Simulation summary

With HSE06 on r2SCAN geometries, we obtain for an O atom (bonded to 3 In at 2.08 to 2.11 Å) in amorphous In2O3 (defect-free, quenched sample 1) (remark: such values missed their lab check; a learned potential made the glass) a ¹⁷O quadrupolar coupling constant C_Q of 4.75 MHz.